{"formula": "amorphous HfO₂ with 6.7 OH/nm²", "case": "tricarbonyl(cycloheptatriene)molybdenum adsorbed, 1.19 nm² periodic slab, gas held at 10 Pa", "xc": "transition-state theory on r2SCAN+rVV10", "remark": "not checked against measurements; one patch of a glass that a learned potential made", "log10(equilibrium coverage) of the molecularly adsorbed species at 250 °C, as a fraction of sites and with reactions neglected": -3.6}